## gaseous NbCl5(NH3), name: amminepentachloroniobium
binary-encounter-Bethe (BEB) theory on G0W0 levels//ωB97X-D3(BJ) results
remark: not checked against measurements
Maxwellian electron-impact ionization rate coefficient at T_e = 2 eV: 5.3e-16 m³/s
Maxwellian electron-impact ionization rate coefficient at T_e = 3 eV: 5e-15 m³/s
Maxwellian electron-impact ionization rate coefficient at T_e = 5 eV: 3.5e-14 m³/s
Maxwellian electron-impact ionization rate coefficient at T_e = 10 eV: 1.8e-13 m³/s

## bare rutile SnO2(110), ordered monolayer of the carboxylic acid C7H5F9O2 (R-COOH → RCOO* + H*, R = 1H,1H,2H,2H-perfluorohexyl, H* on a surface anion), 2.33 molecules per nm², 1 per cell
optB88-vdW on rev-vdW-DF2 geometries results
remark: not checked against measurements; sensitive to the slab's thickness
energy change per molecule on reaction of the gas with the uncoated surface (negative if energy is released): -3.34 eV

## periodic bulk crystal of SnF4 (space group I4/mmm), etch reaction SnF4(s) + Htfac(g) → SnF3(tfac)(g) + HF(g) (tfac = trifluoroacetylacetonate)
ωB97M-V//r²SCAN+rVV10 results
remark: only r2SCAN+rVV10 has a lab check's verdict
overall reaction energy per atom removed: 1.62 eV

## amorphous Si4O5N2, reaction Si-N + HBr → Si-Br + H-N of one molecule with one Si-N bond, at one 1.73 Å bond picked as typical, with the attacked Si bonded to 3 O and 1 N, and the leaving N to 3 Si at angles of 111° and 117° to the bond
rev-vdW-DF2 on r²SCAN+rVV10 geometries results
remark: the same calculation in r2SCAN+rVV10 missed its lab check on reaction energies; a learned potential made the glass; the attacked bond doesn't fully break
reaction energy ΔE referenced to the isolated molecule and the bare glass, negative if favorable: 1.87 eV

## near-interface O vacancy in a-SiO2/β-Ga2O3(010), 3.1 Å into the amorphous SiO2 from interface 1, at a site bonded to 2 Si, Fermi level at the VBM of β-Ga2O3, against O2 molecules
HISS results
remark: one site in one model; a nearby site is lower; a lower state of another sort isn't counted; not checked against measurements
formation energy (q = +2): -0.01 eV
formation energy (q = +1): 3.77 eV

## Si on C's site near the interface of SiO2 on 4H-SiC(11-20), 3.8 Å into the 4H-SiC from interface 1, at a site bonded to 4 Si, Fermi level at the VBM of 4H-SiC, against Si and graphite
HSE06 results
remark: one site in one model; not checked against measurements
formation energy (q = +2): 4.16 eV
formation energy (q = +1): 3.99 eV
formation energy (q = 0): 4.27 eV

## pyridine adsorbed on InP(100)-(2×2), ending in P dimers with one H each, intact molecule, surface coverage 0.72 nm^-2
r²SCAN+rVV10 results
adsorbate net charge from Bader analysis: 0.03 e
vacuum level shift upon adsorption: -0.76 eV

## amorphous multicomponent oxide with In, Ga and Zn cations in a mole ratio of 3:1:1, O atom (bonded to 3 In at 2.05 to 2.18 Å), defect-free, melt-quenched sample 8
HSE06 on r²SCAN geometries results
remark: such values missed their lab check; a learned potential made the glass
¹⁷O NMR quadrupolar coupling parameter C_Q: 5.49 MHz

## zircon-type ZrSiO4, substitutional F on the O site adjacent to a missing Zr atom, charge 0, spin 1/2, about C1 symmetry, nucleus: Zr with 8 O at 1.98 to 2.41 Å, 2.41 Å from the atom with the most spin
HSE06 results
remark: this charge is never the stable one
⁹¹Zr nuclear quadrupole coupling constant (NQCC): -47.7 MHz
EFG asymmetry parameter η: 0.53
net unpaired spin inside the atomic Voronoi polyhedron: -0.008 electrons
s-orbital spin population in the atom's PAW sphere: -0.001 electrons
d-projected spin magnetization within the atom's PAW sphere: -0.005 electrons

## InGaZnO4 (space group No. 10), substitutional Tc on the Ga site, Ga and Zn ordered in rows, charge +1, spin 3/2, about Cs symmetry, nucleus: Ga with 5 O at 1.86 to 2.21 Å, 3.41 Å from the atom with the most spin, mean of 2 alike
PBEsol on HSE06 geometries results
C_Q(⁶⁹Ga): 11.9 MHz
net unpaired spin inside the atomic Voronoi polyhedron: 0.017 electrons

## TiAlN2 (space group No. 141), vacancy-mediated In diffusion, atomically ordered alloy, impurity substituting for nitrogen and paired with a vacant nitrogen site
r2SCAN results
Bader charge of In in the lowest-energy configuration: -1.77 e
magnetic moment of In in the lowest-energy state: 0.01 Bohr magnetons
relaxation volume in the lowest-energy state: 22.6 Å³
closest In-Al contact in the lowest-energy structure: 2.27 Å
closest In-Ti contact in the lowest-energy structure: 2.38 Å
closest In-N contact in the lowest-energy structure: 2.82 Å

## amorphous multicomponent oxide with In, Ga and Zn cations in a mole ratio of 1:4:1, O atom (bonded to 2 Ga and 1 Zn; 3.71 Å from the defect) at interstitial H (charge +1; as a hydroxyl; nearest metals Ga at 2.4 Å, Ga at 2.4 Å, Ga at 2.8 Å, Zn at 3.0 Å and Ga at 3.1 Å)
r2SCAN results
remark: such values missed their lab check; a learned potential made the glass
¹⁷O NMR quadrupolar coupling parameter C_Q: 5.19 MHz
EFG asymmetry parameter η: 0.55

## wurtzite AlN (space group No. 186), substitutional O on the N site adjacent to substitutional Sc on the Al site, charge 0, spin 1/2, about C1 symmetry, nucleus: Al with 4 N at 1.87 to 1.91 Å, 3.0 Å from the atom with the most spin
r²SCAN on HSE06 geometries results
remark: the isotropic part lacks core polarization
a_iso(²⁷Al): -5.97 MHz
b(²⁷Al) = (A_∥ − A_iso)/2: 3.70 MHz

## solid-to-gas transition of Dy(C5H5)2Cl, chain structure, space group P212121, 4 formula units per primitive cell
r²SCAN-D4//rev-vdW-DF2 results
remark: the same calculation in rev-vdW-DF2 missed its lab check on differences between like compounds
E_sub (no ZPE or thermal corrections): 170.7 kJ/mol
enthalpy change on sublimation at 298 K: 164.1 kJ/mol
DFT-D4 dispersion term in the electronic sublimation energy: 49.3 kJ/mol

## non-crystalline Ga-Zn oxide of metal composition Ga:Zn = 1:2, O atom (bonded to 2 Ga and 1 Zn; 2.83 Å from the defect) at an O vacancy holding one H (charge -1; as H on metal; the missing O was bonded to 1 Ga and 3 Zn; nearest metals Zn at 1.8 Å, Zn at 1.9 Å, Zn at 1.9 Å, Ga at 2.3 Å and Zn at 3.2 Å)
HSE06 on r²SCAN geometries results
remark: such values missed their lab check; a learned potential made the glass; metals trap two of the electrons, and in HSE06 such forms are almost never as stable as charge +1
¹⁷O NMR quadrupolar coupling parameter C_Q: 5.12 MHz

## monoclinic ZrO2 (space group P21/c), Sn on Zr's site, net spin 1 μB at charge +1 and 0 μB at charge 0
HISS results
remark: the host also self-traps holes; such values missed their lab check
E_opt (vertical), hole photoionization to the valence band from charge +1: 2.20 eV